DFT results

## quartz (silicon(IV) oxide) (P3221), oxygen-site tellurium (Te_{O}), charge +1, spin 1/2, about C1 symmetry, nucleus: Te with 2 Si at 2.45 to 2.47 Å, part of the defect and with the most spin
HSE06 results
remark: the isotropic part lacks core polarization; in a test radical the isotropic part was over 25% off the all-electron value
smallest-magnitude principal value of the ¹²⁵Te hyperfine tensor: 1462 MHz
second-largest-magnitude principal hyperfine constant of ¹²⁵Te: 1486 MHz
tellurium-125 hyperfine principal value, largest by magnitude: -1649 MHz